* Al<sub>2</sub>Sc<sub>2</sub>YN<sub>5</sub> (R3m), neutral scandium vacancy (site 2 of 2), 40-atom host supercell, chemical potentials taken from the elemental phases: SevenNet-0 (machine-learned potential) E<sub>f</sub> 7.8 eV
* MnB2 (P6/mmm), neutral H interstitial, 24-atom cell, B-rich: GGA-PBEsol E<sub>f</sub> 2.0 eV
* GeSi2 (P3m1), neutral Ge vacancy (next to 4 Si), 36-atom cell, Ge-rich: MACE-MPA-0 (machine-learned potential) E<sub>f</sub> 1.6 eV
* AlNbO4 (Pbcn), neutral Nb-on-Al antisite, 48-atom cell, from the pure elements: MACE-MPA-0 (machine-learned potential) E<sub>f</sub> 0.8 eV